Task: estimate the ωB97X-D3(BJ) result for gaseous CFClBrI (name: bromochlorofluoroiodomethane).
Answer: zero-point energy correction 0.273 eV, ω_min (harmonic) 139 1/cm and highest harmonic frequency ω_max 1101 1/cm